Calculated properties

reaction Cu(iPr-amd)* → Cu* + iPr-amd* on Al-terminated θ-CuAl2(001) precovered with 2.7 CH3CH(CH2)CH3 per nm², 1.83 nm² cell, iPr-amd: N,N'-diisopropylacetamidinate
functional: rev-vdW-DF2
remark: the surface itself rearranges; counts from the reactant's rearranged layer; the search may have missed a lower arrangement of the layer
breaking Cu-N bond distance at the TS: 2.70 Å
TS imaginary mode frequency with a frozen slab (absolute value): 24 cm⁻¹
Bader charge on the adsorbate in the transition state (net): -1.68 e
ZPE difference between transition state and initial state: -0.02 eV